Computed values

| Formula | Space group | Theory | Enthalpy of formation [eV atom⁻¹] |
|---|---|---|---|
| mercury beryllium telluride (HgBe₄Te₅) | I-4 | GGA-PBEsol | -0.30 |